According to r²SCAN+rVV10//rev-vdW-DF2, the reaction cyclo[CH<sub>2</sub>CH<sub>2</sub>CH<sub>2</sub>CH<sub>2</sub>CH<sub>2</sub>CH<sub>2</sub>]* → cyclo[CH<sub>2</sub>CH<sub>2</sub>CH<sub>2</sub>CH<sub>2</sub>CH<sub>2</sub>CH]* + H* on Si/Ti-terminated C54-TiSi<sub>2</sub>(131) (axes a < b < c) (remark: not checked against measurements) has a reaction energy (each species adsorbed separately) of 0.24 eV.
According to PBE0-D3(BJ) on r²SCAN+rVV10 geometries, the reaction Sn-O + H2O → Sn-OH + H-O of one molecule with one Sn-O bond in ZnSnO<sub>3</sub> in non-crystalline form (one site chosen for a low-lying TS, bond length 2.15 Å, attacked Sn neighbors: 6 O, leaving O neighbors: 2 Sn + 1 Zn, angles to the bond: 102°, 103°) (remark: the same calculation in r2SCAN+rVV10 missed its lab check on reaction energies; a learned potential made the glass; other bonds change too; the search is unsure in glasses with a metal; the attacked bond doesn't fully break) has a reaction energy (from the free gas and the empty glass, negative if favourable) of -0.09 eV.
At the RPBE//r²SCAN+rVV10 level, the reaction O-H* + Ti(NEtMe)4 → O-Ti(NEtMe)3* + HNEtMe (first ligand exchange) on anatase TiO<sub>2</sub>(001) surface hydroxylated with 4.7 singly coordinated (terminal) OH per nm² (surface supercell of 1.28 nm²) (remark: not checked against measurements) shows a reaction energy (from the separated reactants to the separated products) of -0.47 eV, a reaction energy (from the separated reactants to the separated products, at the best site found) of -0.66 eV, a reaction energy (from the separated reactants to the adsorbed products, before desorption) of 0.63 eV and a desorption energy of the gaseous product of -1.11 eV.
According to RPBE//rev-vdW-DF2, the reaction Hf(CH3O)(MeCp)2(CH3)* + H* → Hf(MeCp)2(CH3)* + CH3OH* on Si-terminated HfSi(210) (axes b < c < a) (remark: this method puts whole depositions too far uphill) has a reaction energy (each species adsorbed separately) of 0.64 eV.
According to rev-vdW-DF2, SiCl<sub>2</sub>N(CH<sub>3</sub>)<sub>2</sub>(ads) → N(CH<sub>3</sub>)<sub>2</sub>(ads) + SiCl<sub>2</sub>(ads) on Mo<sub>5</sub>Si<sub>3</sub>(110) with Si termination (remark: not checked against measurements) has a reaction energy (each species adsorbed separately) of -0.50 eV.
At the PBE0-D3(BJ) on r²SCAN+rVV10 geometries level, the reaction Si-O + HCl → Si-Cl + H-O of one molecule with one Si-O bond in BSG oxide with a 4:15 B-to-Si atomic ratio (simulation cell Si<sub>30</sub>B<sub>8</sub>O<sub>72</sub>) (attack at the Si of one SiO4 unit, 1.62 Å bond taken as typical, leaving O shared by 2 Si with a bridging angle of 130°) (remark: the same calculation in r2SCAN+rVV10 missed its lab check on reaction energies; the glass is a bond-switching model) shows a reaction energy (from the free gas and the empty glass, negative if favourable) of 0.77 eV.
At the RPBE//rev-vdW-DF2 level, the reaction SiClOCH(CH3)2* → SiOCH(CH3)2* + Cl* on Si/Ti-terminated Ti5Si3(0001) (remark: not checked against measurements; the program warned about an electronic state) shows a reaction energy (each species adsorbed separately) of -0.68 eV.
At the optB88-vdW//rev-vdW-DF2 level, the reaction Ru(cymene)(chd)* + O* → Ru(cyclo[C(C(CH3)2)CHCHC(CH3)CHCH])(chd)* + OH* on Ru(10-11) (chd: 1,3-cyclohexadiene, cymene: p-cymene) (remark: this method puts whole depositions too far uphill; an adsorbate's ring lies on the surface, and has nearly left its metal) shows a reaction energy (each species adsorbed separately) of -2.86 eV.